Simulation summary

According to DFT-HSE06, ordered Sr0.5Ca0.5Cu2Al3 (P6/mmm, no. 191) (remark: doubtful) has a density of states within about 0.4 eV of the Fermi energy of 0.220 states/eV per atom.
According to DFT (LDA), a neutral tin-site vacancy (next to 3 S and 3 Se) in TaSn2S4Se2 (P1, no. 1) (36-atom simulation cell, with respect to the elemental phases) (remark: doubtful: it includes the strain energy of another functional's geometry) has a formation energy of 3.04 eV.